C15 Co2Nb, lanthanum replacing niobium, 1 of 8 replaced
functional: HSE06
substitution energy: 1.3 eV

InScTe3 (Cc, no. 9), bismuth replacing tellurium (next to 1 In and 2 Sc), 1 of 18 replaced
functional: r²SCAN+rVV10
substitution energy: 1.9 eV

B8 aluminum arsenide, nitrogen replacing arsenic, 1 of 24 replaced
functional: HSE06
substitution energy: 0.3 eV

CaCs2I4 (I4/mmm, no. 139), selenium replacing iodine (2-fold site), 1 of 20 replaced
functional: r2SCAN
remark: doubtful: the cell's symmetry or starting geometry may have kept it from a lower structure
substitution energy: 2.5 eV

KP3Zn4 (R-3m, no. 166), copper replacing zinc (4-fold site), 1 of 16 replaced
functional: PET-OMat-S (machine-learned potential)
substitution energy: 0.3 eV

C15 Cr2Nb, sodium replacing niobium, 1 of 8 replaced
functional: PET-OMAD-S (machine-learned potential)
substitution energy: 3.5 eV

Ca2O7Ru2 (I4_1/amd, no. 141), arsenic replacing ruthenium, 1 of 8 replaced
functional: r²SCAN+SOC
remark: doubtful: it includes the strain energy of another functional's geometry
substitution energy: -0.7 eV

Sc2S3 (Fddd), La substituting for Sc (site 2 of 2), 1 in 16
functional: r2SCAN
substitution energy: 0.1 eV

NbMnRu2 (P4/mmm), Ti substituting for Mn, 1 in 8
functional: PBEsol
substitution energy: -1.4 eV

CoCu3Ti4 (P4mm, no. 99), cadmium replacing copper (next to 2 Co, 6 Cu and 6 Ti), 1 of 12 replaced
functional: SG4
remark: doubtful: it includes the strain energy of another functional's geometry
substitution energy: 0.5 eV

PdTi5 (Cmmm, no. 65), tantalum replacing titanium (site 2 of 3), 1 of 20 replaced
functional: PBEsol
substitution energy: 0.2 eV

chalcopyrite copper indium telluride, antimony replacing indium, 1 of 8 replaced
functional: r²SCAN+rVV10
substitution energy: 1.9 eV